DFT results

compound & space group & measured & functional & formation energy per atom [eV atom⁻¹] \\
\hline
calcium vanadium oxide (CaV$_3$O$_4$) & Cmmm & - & r2SCAN+U & -2.40 \\
gallium fluoride (Ga$_3$F$_8$) & Cc & - & r²SCAN & -2.79 \\
Ti$_2$CS MAX phase & - & - & r²SCAN & -1.43 \\
BaSrPd intermetallic & Pnma & - & r²SCAN & -0.41 \\
hafnium titanium carbide (HfTi$_5$C$_3$) & C2/m & - & r²SCAN & -0.70 \\
Hf$_2$GeO$_6$ & C2/c & - & r²SCAN & -3.12 \\
alpha-Fe$_2$O$_3$ & R$\bar{3}$c & formation enthalpy = -824.4 kJ/mol, or -1.709 eV/atom (hematite, 298 K) & r2SCANh & -1.83 \\
lutetium indium chromium oxide (Lu$_3$InCr$_6$O$_{24}$) & C2 & - & r²SCAN & -2.25 \\
Ge$_5$TeSe$_4$ & Pm & - & r²SCAN & -0.14 \\
TaKSi$_2$O$_7$ & P4bm & - & r²SCAN & -3.01 \\
Sc$_2$TeSe & R3m & - & r2SCAN+rVV10 & -1.60 \\
lithium scandium zirconium nitride (Li$_2$Sc$_2$Zr$_5$N$_8$) & P$\bar{3}$m1 & - & r²SCAN & -1.78 \\